First-principles data

IrRuSi2 [Pmn21] was studied in DFT (LDA), where its mean density of states in a window of roughly ±0.2 eV centred on EF equals 0.328 states/eV per atom. InAl3N2As2 [P3m1] was studied in DFT-r2SCAN, where its lowest q = 0 optical phonon frequency ν_opt (minus sign if imaginary) equals 58.76 cm^-1.